DFT results

LAK on r2SCAN geometries gives an O atom (bonded to 2 Ga and 1 Zn at 1.82 to 2.14 Å) in low-density amorphous InGaZnO4 (4.75 g/cm³) (defect-free, quenched sample 2) (remark: such values missed their lab check; a learned potential made the glass) a ¹⁷O quadrupole coupling C_Q (eQV_zz/h) of -5.12 MHz.